Computed values

formula & space group & system & functional & remark & result \\
\hline
Co₂Al₂Si (cobalt aluminum silicide) & P-3m1, no. 164 & +1% uniaxial strain along [0001] & HISS & - & near-Fermi-level density of states (DOS, window half-width ≈ 0.2 eV) 0.384 states/eV per atom; E(ε) − E(0) 0.880 meV atom⁻¹; axial stress under uniaxial loading (tensile positive) 2.581 GPa \\
La₂TiNbGe₂ (lanthanum titanium niobium germanide) & P-4m2, no. 115 & +1% biaxial strain in the (001) plane & HSE06 hybrid DFT & - & near-Fermi-level density of states (DOS, window half-width ≈ 0.2 eV) 0.565 states/eV per atom; E(ε) − E(0) 2.480 meV atom⁻¹; ⟨σ_∥⟩ (tension positive) 1.609 GPa \\
Zn2Al & P-3m1 & - & rSCAN & doubtful: the k-mesh, or the interpolation on it, may be too coarse & near-Fermi-level density of states (DOS, window half-width ≈ 0.2 eV) 0.212 states/eV per atom \\
intermetallic NbRhCu₄ & F-43m, no. 216 & at 9 GPa & r2SCAN+rVV10 & - & near-Fermi-level density of states (DOS, window half-width ≈ 0.2 eV) 0.286 states/eV per atom \\